Computed values

a-In-Ga-O (cation ratio In:Ga = 2:1), In atom (bonded to 4 O and 1 H; to 6 O without the defect; 2.01 Å from the defect) at an O vacancy with one H 4.4 Å away (charge +1; as H on metal; the missing O was bonded to 1 In and 2 Ga; the metals nearest to the vacant site are Ga at 2.1 Å, Ga at 2.5 Å, In at 2.7 Å, In at 3.1 Å and Ga at 3.2 Å) by DFT-r2SCAN (remark: not checked against measurements; a learned potential made the glass; without the cell's charged background, about 0.2 eV higher per unit of positive charge; with the core hole its sign may differ) → initial-state In 1s core-level shift (CLS) from the mean In binding energy in the defect-free film 0.34 eV, In 1s BE shift (initial state only, same atom, defective minus pristine) 0.44 eV
a-In-Zn-O (cation ratio In:Zn = 5:1), In atom (bonded to 5 O; 3.45 Å from the defect) at interstitial H (charge +1; as a hydroxyl; nearest metals Zn at 2.4 Å, In at 2.7 Å, In at 2.8 Å, In at 3.0 Å and In at 3.5 Å) by DFT-r2SCAN (remark: not checked against measurements; a learned potential made the glass; without the cell's charged background, about 0.2 eV higher per unit of positive charge; with the core hole its sign may differ) → initial-state In 1s core-level shift (CLS) from the mean In binding energy in the defect-free film -0.04 eV, In 1s BE shift (initial state only, same atom, defective minus pristine) 0.03 eV